Calculated properties

F at an interstitial site in cubic cobalt monosilicide [P2₁3] was studied in PBEsol (remark: not checked against measurements; it's magnetic in only some functionals), where its formation energy relative to the most stable F site in the extreme Co-rich limit, where a native defect has zero formation energy equals 2.12 eV, its formation energy relative to the most stable F site in the extreme Si-rich limit, where a native defect has zero formation energy equals 3.00 eV and its relative formation energy of F (most stable site = 0) at chemical potentials midway between the two limits equals 1.99 eV. Within PBEsol, substitutional F (F_Al) in the off-centre configuration in tetragonal zirconium trialuminide [I4/mmm] (Al 4e site, D0_23 structure) (remark: not checked against measurements) is found to have a formation energy relative to the most stable F site in the extreme Al-rich limit, where a native defect has zero formation energy of 2.33 eV, a formation energy relative to the most stable F site in the extreme Zr-rich limit, where a native defect has zero formation energy of 0.24 eV and a relative formation energy of F (most stable site = 0) at chemical potentials midway between the two limits of 0.67 eV. Within RPBE, F at an interstitial site in orthorhombic platinum silicide [Pnma] (remark: not checked against measurements; the crystal distorts easily, so it may depend on the cell; a host atom left its site as it relaxed) is found to have a formation energy relative to the most stable F site in the extreme Pt-rich limit, where a native defect has zero formation energy of 1.12 eV, a formation energy relative to the most stable F site in the extreme Si-rich limit, where a native defect has zero formation energy of 1.64 eV and a relative formation energy of F (most stable site = 0) at chemical potentials midway between the two limits of 1.35 eV. Al-site F in tetragonal titanium trialuminide [I4/mmm] (Wyckoff position 2b (Al), D0_22 phase) was studied in r2SCAN (remark: not checked against measurements), where its formation energy relative to the most stable F site in the extreme Al-rich limit, where a native defect has zero formation energy equals 1.99 eV, its formation energy relative to the most stable F site in the extreme Ti-rich limit, where a native defect has zero formation energy equals 0.23 eV and its relative formation energy of F (most stable site = 0) at chemical potentials midway between the two limits equals 0.67 eV. Interstitial F in RhAl [Pm-3m] was studied in r2SCAN (remark: not checked against measurements), where its formation energy relative to the most stable F site in the extreme Rh-rich limit, where a native defect has zero formation energy equals 1.32 eV, its formation energy relative to the most stable F site in the extreme Al-rich limit, where a native defect has zero formation energy equals 2.60 eV and its relative formation energy of F (most stable site = 0) at chemical potentials midway between the two limits equals 1.78 eV. Within PBEsol, F on Au's site in Au [Fm-3m] (remark: not checked against measurements) is found to have a formation energy relative to the most stable F site of 0.00 eV. Within RPBE, substitutional F (F_Ti) in the off-centre configuration in orthorhombic titanium disilicide [Fddd] (axes labelled so that c > b > a) (remark: not checked against measurements) is found to have a formation energy relative to the most stable F site in the extreme Ti-rich limit, where a native defect has zero formation energy of 3.35 eV, a formation energy relative to the most stable F site in the extreme Si-rich limit, where a native defect has zero formation energy of 0.00 eV and a relative formation energy of F (most stable site = 0) at chemical potentials midway between the two limits of 0.83 eV.